Simulation summary

1. Sn diffusion along the Ir(111)/Ti-terminated TiN(111) coincidence interface, matched at 16:13 surface cells, rotated by 13.9°, TiN strained by 0.8% and 0.8%: RPBE (remark: the same calculation in r2SCAN missed its lab check; an idealized interface; metastable, as the host can rebuild around the defect) energy of the Sn–vacancy complex on Ir sites above the most stable Sn configuration there 0.85 eV